{"formula": "KY(SeO3)2", "sg": "Pnma", "xc": "r²SCAN", "electron DOS mass m_de [m_e]": 10, "300 K effective density of conduction-band states N_C [cm⁻³]": 8.3e+20, "ΔE to next CB [eV]": 0.00, "effective hole mass [m_e]": 2.6, "hole DOS effective mass [m_e]": 3.3, "effective density of states in the valence band at 300 K [cm⁻³]": 1.5e+20}
{"formula": "Bi2 F2 O1 S1", "sg": "Pmc21", "xc": "r2SCAN+rVV10", "effective mass of electrons [m_e]": 0.74}
{"formula": "C1 Co1 Tb1", "sg": "P42/mmc", "xc": "r²SCAN", "shear modulus μ [GPa]": 66.4, "tensile modulus [GPa]": 172, "Poisson's ratio": 0.29, "density ρ [g cm⁻³]": 8.28, "bulk modulus [GPa]": 135, "universal anisotropy": 1.4}
{"formula": "Ba1 Cs1 P3", "sg": "C2/m", "xc": "r2SCAN+rVV10 shifted to the HSE06 gap", "calculated optical absorption onset relative to E_g [eV]": 0.19, "photon energy at which the direct absorption coefficient reaches 10 μm⁻¹ [eV]": 2.21, "coefficient of direct absorption for 589 nm light [per μm]": 5.7, "ideal solar cell efficiency for a 0.5 μm thick absorber with direct absorption only [%]": 27.2}